r2SCAN+U run on rhombohedral Na2CoGaO4 [R-3m] finished: free energy of adsorbed OH = 1.15 eV, overpotential of oxygen evolution = 0.72 V, free energy of the step from OH to O = 1.95 eV, distance from 1.6 eV of the free energy of the step from OH to O = 0.35 eV
DFT-r2SCAN run on monoclinic Sr2GdOsO6 [C2/m] finished: free energy of adsorbed OH = -0.38 eV, overpotential of oxygen evolution = 1.39 V, free energy of the step from OH to O = 0.70 eV, distance from 1.6 eV of the free energy of the step from OH to O = 0.90 eV